Relaxed structures from a DFT study of perovskite BaZrO3 with 1 Nb for Zr and 1 N for O in 8 formula units; lowest arrangement found, stress-free

They can include metastable forms, forms that only their symmetry keeps from distorting, and reference structures, such as a clean host or a free molecule. Many lattices were held, and may come from another functional. Learned potentials proposed many of the starting structures, and made any amorphous part.

A crystal, started in the perovskite structure (Ba8NbZr7NO23), relaxed in PBEsol with the lattice free:
{"group": "P4", "cell": {"a": 8.313, "c": 8.393}, "sites": [["Ba", "4d", 0.2498, 0.75, 0.9872], ["Ba", "4d", 0.2525, 0.2533, 0.4867], ["N", "1b", 0.5, 0.5, 0.001], ["Nb", "1b", 0.5, 0.5, 0.2221], ["O", "1a", 0, 0, 0.4884], ["O", "1a", 0, 0, 0.989], ["O", "1b", 0.5, 0.5, 0.4896], ["O", "2c", 0, 0.5, 0.4891], ["O", "2c", 0, 0.5, 0.9907], ["O", "4d", 0.0163, 0.2509, 0.2391], ["O", "4d", 0.0257, 0.7498, 0.7398], ["O", "4d", 0.2496, 0.4745, 0.7405], ["O", "4d", 0.2553, 0.5147, 0.245], ["Zr", "1a", 0, 0, 0.2387], ["Zr", "1a", 0, 0, 0.7372], ["Zr", "1b", 0.5, 0.5, 0.734], ["Zr", "2c", 0, 0.5, 0.2393], ["Zr", "2c", 0, 0.5, 0.7385]]}

A crystal, started in the perovskite structure (Ba8NbZr7NO23), relaxed in r2SCAN+rVV10 with the lattice free:
{"group": "P4", "cell": {"a": 8.356, "c": 8.405}, "sites": [["Ba", "4d", 0.2494, 0.7505, 0.9865], ["Ba", "4d", 0.2529, 0.2531, 0.487], ["N", "1b", 0.5, 0.5, 0.0018], ["Nb", "1b", 0.5, 0.5, 0.2214], ["O", "1a", 0, 0, 0.4883], ["O", "1a", 0, 0, 0.9891], ["O", "1b", 0.5, 0.5, 0.4899], ["O", "2c", 0, 0.5, 0.489], ["O", "2c", 0, 0.5, 0.9908], ["O", "4d", 0.0041, 0.2509, 0.239], ["O", "4d", 0.0078, 0.7498, 0.74], ["O", "4d", 0.2496, 0.4922, 0.7405], ["O", "4d", 0.2552, 0.5038, 0.245], ["Zr", "1a", 0, 0, 0.2388], ["Zr", "1a", 0, 0, 0.737], ["Zr", "1b", 0.5, 0.5, 0.7338], ["Zr", "2c", 0, 0.5, 0.2393], ["Zr", "2c", 0, 0.5, 0.7386]]}

A crystal, started in the perovskite structure (Ba8NbZr7NO23), relaxed in LDA with the lattice free:
{"group": "P4", "cell": {"a": 8.246, "c": 8.334}, "sites": [["Ba", "4d", 0.2497, 0.7499, 0.9878], ["Ba", "4d", 0.2523, 0.2532, 0.4869], ["N", "1b", 0.5, 0.5, 0.0005], ["Nb", "1b", 0.5, 0.5, 0.2232], ["O", "1a", 0, 0, 0.4883], ["O", "1a", 0, 0, 0.9888], ["O", "1b", 0.5, 0.5, 0.4884], ["O", "2c", 0, 0.5, 0.4891], ["O", "2c", 0, 0.5, 0.9905], ["O", "4d", 0.0199, 0.2509, 0.2388], ["O", "4d", 0.0298, 0.7498, 0.7396], ["O", "4d", 0.2496, 0.4705, 0.7399], ["O", "4d", 0.2552, 0.5179, 0.2451], ["Zr", "1a", 0, 0, 0.2387], ["Zr", "1a", 0, 0, 0.7374], ["Zr", "1b", 0.5, 0.5, 0.7346], ["Zr", "2c", 0, 0.5, 0.2395], ["Zr", "2c", 0, 0.5, 0.7387]]}
